Simulation summary

| Formula | Symmetry | System | Theory | Remark | Result |
|---|---|---|---|---|---|
| Sr2HfSnO6 | C2/m | at 3 GPa | DFT-PBE | doubtful | orientationally averaged effective hole mass (harmonic average) 2.117 m_e |
| tetragonal SnZrSr$_{2}$O$_{6}$ | I4/m, tetragonal | - | DFT-PBEsol | doubtful | orientationally averaged effective hole mass (harmonic average) 2.318 m_e |
| HfAuAl | F-43m | - | WC | doubtful | orientationally averaged effective hole mass (harmonic average) 0.258 m_e |
| natrite (Na$_{2}$CO$_{3}$) | - | -0.75% biaxial strain in the (001) plane | DFT-PBEsol | doubtful | orientationally averaged effective hole mass (harmonic average) 2.801 m_e |
| monoclinic SnSi$_{5}$ | P2$_{1}$/m, monoclinic | +2% biaxial strain in the (001) plane, other dimensions held | WC | doubtful: the gap is so narrow that the bands may be inverted | orientationally averaged effective hole mass (harmonic average) 0.228 m_e |
| orthorhombic SrSi$_{6}$N$_{8}$ | Imm2, orthorhombic | +1.5% shear strain between [001] and [100] | DFT-PBEsol | - | orientationally averaged effective hole mass (harmonic average) 1.485 m_e; total energy per atom referenced to zero strain 0.969 meV/atom; stress in shear 1.760 GPa |
| rhombohedral AlAgO$_{2}$ | R3m, rhombohedral | at 4.5 GPa | PBE+D3(BJ) | - | orientationally averaged effective hole mass (harmonic average) 1.226 m_e |
| GeSi2N4 | Cc | -3% uniaxial strain along [001], other dimensions held | PBE+D3(BJ) | doubtful | orientationally averaged effective hole mass (harmonic average) 1.216 m_e |
| tetragonal Al$_{2}$ScBiO$_{6}$ | I$\bar{4}$2m, tetragonal | at 16 GPa | DFT (LDA) | - | orientationally averaged effective hole mass (harmonic average) 0.783 m_e |
| rhombohedral Sn$_{2}$Pb$_{2}$S$_{3}$Se | R3m, rhombohedral | +5.4% shear strain between [0001] and [1-100] | DFT-PBE | - | orientationally averaged effective hole mass (harmonic average) 0.309 m_e; total energy per atom referenced to zero strain 6.588 meV/atom; stress in shear 1.487 GPa |
| SnGeSeTe | Pmc21 | +2% biaxial strain in the (100) plane | r2SCAN+rVV10 | - | orientationally averaged effective hole mass (harmonic average) 0.339 m_e; total energy per atom referenced to zero strain 2.535 meV/atom; average in-plane stress (σ$_{xx}$ + σ$_{yy}$)/2 (tensile > 0) 0.769 GPa |
| chalcopyrite InLiSe$_{2}$ | I$\bar{4}$2d, tetragonal | - | DFT-PBEsol | - | orientationally averaged effective hole mass (harmonic average) 0.421 m_e |